Q: What does r2SCAN give for CaMg₄Au₂ (space group P4₂/mnm)?
A: The net magnetization is 0.00 μ_B/atom.

Q: What does r2SCAN+rVV10 give for the (10-1) surface of Pb8RhSn7Te16 (space group P1)?
A: The surface formation energy is 0.43 J m⁻².

Q: What does the study of doping limits (r2SCAN+rVV10, against HSE06's band edges) give for zincblende GaSb (space group F4̄3m)?
A: The CBM energy minus n-type Fermi-level pinning energy is -0.12 eV, the p-type doping limit above the VBM is -0.85 eV and the higher of the two doping limits, each measured into the gap from its band edge is -0.12 eV.

Task: estimate the r2SCAN result for AgCr₃O₈ (space group C2/m).
Answer: compression modulus 54 GPa

Q: What does r2SCAN+U give for VMo7(P2O7)8 (space group P-1)?
A: The net magnetization is 0.19 μ_B/atom.

Task: estimate the r2SCAN+rVV10 result for CoB₁₂S₁₁O₅₄ (space group P1).
Answer: mean atomic volume 10.5 Å³/atom

Q: What does r2SCAN+rVV10 give for Bi₃SbTe₆ (space group R3m)?
A: The E_form is -0.23 eV/atom.

Q: What does r2SCAN give for Zr21S8 (space group I4/m)?
A: The compression modulus is 126 GPa.

Q: What does r2SCAN give for a (001)-oriented surface of FeCoP (space group Pnma)?
A: The vacuum work function is 4.48 eV.

Q: What does r2SCAN give for Zr₂CS MAX phase?
A: The E_form is -1.55 eV/atom.

Task: estimate the HSE06 result for Ca₃Zn₃Te₂O₁₂ (space group Ia3̄d).
Answer: E_form -1.96 eV/atom

Task: estimate the r2SCAN+rVV10 result for SrN₂ (space group I4/mmm).
Answer: E_form -0.73 eV/atom